Task: estimate the LC-ωPBE-D3(BJ)/SMD//B3LYP-D4 result for aqueous Si–N bond cleavage in Si(NH2)3-NH2 (Si3N4 cluster model) by H2O with the assistance of NH3 (with 3 extra explicit water molecules and 1 M etchant, via an associative route other than the lowest route identified) (remark: this method missed its lab check; ωB97M-V's Si-N barriers are far below those from measured etch rates).
Answer: Gibbs free energy barrier at 25 °C (largest rise from the reactants or any preceding minimum) 66.9 kJ mol⁻¹